At the r²SCAN+rVV10 level, Tl<sub>3</sub>AgICl<sub>3</sub> [No. 160] shows an elastic shear modulus of 5 GPa and a Young's modulus (Y) of 13 GPa. According to r²SCAN, TaVCN [R3m] has an elastic shear modulus of 164 GPa and a Young's modulus (Y) of 417 GPa. According to GGA-PBE, Na<sub>3</sub>ICl<sub>2</sub> [No. 63] has an elastic shear modulus of 4.3 GPa and a Young's modulus (Y) of 12 GPa. According to r²SCAN, Y2ZnSb4 [I-4m2] (no spin) has an elastic shear modulus of 32 GPa and a Young's modulus (Y) of 81 GPa. According to r²SCAN, the Nb-Co-Zn-Al compound NbCoZnAl<sub>4</sub> [No. 123] (spin-unpolarized) has an elastic shear modulus of 91 GPa and a Young's modulus (Y) of 223 GPa. At the r²SCAN+rVV10 level, the potassium cadmium arsenide KCdAs [No. 129] shows an elastic shear modulus of 18 GPa and a Young's modulus (Y) of 46 GPa. At the GGA-PBE level, the tantalum vanadium boride TaV<sub>3</sub>B<sub>4</sub> [No. 25] shows an elastic shear modulus of 219.9 GPa and a Young's modulus (Y) of 520 GPa. According to r²SCAN, Ni2TaSn [Fm-3m] has an elastic shear modulus of 53 GPa and a Young's modulus (Y) of 145 GPa. At the r²SCAN+rVV10 level, K<sub>2</sub>Ti<sub>5</sub>O<sub>8</sub>N<sub>2</sub> [No. 12] shows an elastic shear modulus of 52.8 GPa and a Young's modulus (Y) of 133 GPa. At the r²SCAN level, the Nb-Mo-Be compound Nb<sub>2</sub>MoBe<sub>2</sub> [No. 127] shows an elastic shear modulus of 111.4 GPa and a Young's modulus (Y) of 280 GPa. According to r²SCAN, zircon-type ScAsO4 [I41/amd] has an elastic shear modulus of 77 GPa and a Young's modulus (Y) of 199 GPa. According to r²SCAN, the Gd-Ga compound Gd<sub>2</sub>Ga<sub>9</sub> [No. 189] has an elastic shear modulus of 24 GPa and a Young's modulus (Y) of 65 GPa. At the GGA-PBE level, V5B4S4 [P2/m] shows an elastic shear modulus of 129 GPa and a Young's modulus (Y) of 299 GPa. According to r²SCAN, the lutetium aluminum oxide LuAl<sub>3</sub>O<sub>6</sub> [No. 146] has an elastic shear modulus of 114 GPa and a Young's modulus (Y) of 289 GPa. At the GGA-PBE level, the Sc-Ni-Be compound ScNiBe<sub>2</sub> [No. 12] shows an elastic shear modulus of 55 GPa and a Young's modulus (Y) of 142 GPa. According to GGA-PBE, NiAs-type VS [No. 194] has an elastic shear modulus of 122.6 GPa and a Young's modulus (Y) of 295 GPa.